{"compound": "SrPt₄Ag", "space_group": "F4̄3m, #216", "method": "DFT (r2SCAN)", "electron-phonon coupling strength λ": 0.377, "electron mean free path λ (300 K) [nm]": 6.798}